CaPd4Ge2 (P42/mnm), (001) surface, 7.7 Å film | HSE06 | computed energy gap: 0.00 eV